Calculated properties

CoFe4 [Fmmm] (+1% [010] uniaxial strain) was studied in MEAM (force field), where its strain energy equals 0.786 meV/atom and its tension-positive uniaxial stress equals 2.186 GPa.
Within DFT-PBE, Zn2SSe [R3m] (+2.25% uniaxial strain along [1-100], other dimensions held) is found to have a strain energy of 3.145 meV/atom and a tension-positive uniaxial stress of 2.381 GPa.
Within bond-order (force field), cubic cadmium selenide [F-43m] (-1% (001) biaxial strain) is found to have a strain energy of 1.201 meV/atom and an average in-plane stress (tensile positive) of -0.693 GPa.
An ultrathin sheet of MoWS4 (uniaxial Δa/a0 = +3.2%, with a the shortest lattice vector) was studied in GFN1-xTB (tight binding), where its strain energy equals 8.521 meV/atom and its uniaxial stress (tension positive) equals 2.706 N/m.
AlGa2P3 [P3m1] (+2.4% (0001) biaxial strain, out-of-plane dimension fixed) was studied in MACE-MPA-0+D3(BJ) (machine-learned potential), where its strain energy equals 15.21 meV/atom and its average in-plane stress (tensile positive) equals 4.788 GPa.
Within DFT-PBEsol, glaserite-type Cr2NaK3O8 (+3% [0001] uniaxial strain) is found to have a strain energy of 2.376 meV/atom and a tension-positive uniaxial stress of 1.701 GPa.
Pb4S3Se [R-3m] (-1.6% uniaxial strain along [0001]) was studied in DFT-PBE, where its strain energy equals 1.133 meV/atom and its tension-positive uniaxial stress equals -0.802 GPa.
PtSnS4 [P-3m1] (+1% (0001) biaxial strain) was studied in PBE+D3(BJ), where its strain energy equals 2.170 meV/atom and its average in-plane stress (tensile positive) equals 1.733 GPa.
Within PET-OMAD-S (machine-learned potential), Zr2SrBaO6 [P4/mmm] (+3.6% (001) biaxial strain) is found to have a strain energy of 36.56 meV/atom and an average in-plane stress (tensile positive) of 10.52 GPa.
Within AM05, AlGaInSb3 [P3m1] (-3.6% (0001) biaxial strain) is found to have a strain energy of 27.24 meV/atom and an average in-plane stress (tensile positive) of -4.099 GPa.
HfZrSiO6 [P2] (+4.5% [010] uniaxial strain) was studied in CHGNet 0.3.0+D3(BJ) (machine-learned potential), where its strain energy equals 3.927 meV/atom and its tension-positive uniaxial stress equals 1.418 GPa.
In6AgNi3 [P3m1] (-3.6% (11-20) biaxial strain, out-of-plane dimension fixed) was studied in DFT-PBEsol (remark: doubtful), where its strain energy equals 40.68 meV/atom.
AlGaN2 [P3m1] (-1.5% [0001] uniaxial strain) was studied in PET-OMat-S (machine-learned potential), where its strain energy equals 2.733 meV/atom and its tension-positive uniaxial stress equals -5.081 GPa.
orthorhombic nickel monosilicide [Pnma] (-0.5% [010] uniaxial strain) was studied in SevenNet-0 (machine-learned potential), where its strain energy equals 0.024 meV/atom and its tension-positive uniaxial stress equals -0.102 GPa.
Within DFT-PBE, Co4GeSi3 [R3] (-2.25% biaxial strain in the (0001) plane, other dimensions held) is found to have a strain energy of 18.98 meV/atom and an average in-plane stress (tensile positive) of -12.30 GPa.
Within DFT-PBE, B2NP [R3m] (+0.75% (0001) biaxial strain) is found to have a strain energy of 1.472 meV/atom and an average in-plane stress (tensile positive) of 3.689 GPa.
andalusite (Al2SiO5) (-0.75% (001) biaxial strain) was studied in MACE-MPA-0 (machine-learned potential), where its strain energy equals 0.983 meV/atom and its average in-plane stress (tensile positive) equals -1.915 GPa.
Within DFT (LDA), 3C-silicon carbide (+1.2% [001] uniaxial strain) is found to have a strain energy of 1.431 meV/atom and a tension-positive uniaxial stress of 4.025 GPa.
Within DFT-r2SCAN, Pb3Ba [R-3m] (-0.75% (0001) biaxial strain) (remark: doubtful) is found to have a strain energy of 0.963 meV/atom.
GaInPAs [Pmn21] (-1% (001) biaxial strain) was studied in PET-MAD-S 1.6+D3(BJ) (machine-learned potential), where its strain energy equals 1.432 meV/atom and its average in-plane stress (tensile positive) equals -0.975 GPa.
AlB3N4 [Pm] (+3.6% shear strain between [100] and [010]) was studied in DFT-PBEsol, where its strain energy equals 6.339 meV/atom and its tangential stress equals 7.476 GPa.
Within PBE+D3(BJ), Mo3ZrS8 [Pmm2] (-1.2% (010) biaxial strain) is found to have a strain energy of 4.308 meV/atom and an average in-plane stress (tensile positive) of -3.048 GPa.
SnGeS2Se2 [Pm] (+2.4% [001] uniaxial strain) was studied in PBE+D3(BJ), where its strain energy equals 4.232 meV/atom and its tension-positive uniaxial stress equals 2.491 GPa.
Within DFT-PBE, cubic strontium titanium oxide (+1.5% [111] uniaxial strain) is found to have a strain energy of 2.192 meV/atom and a tension-positive uniaxial stress of 3.982 GPa.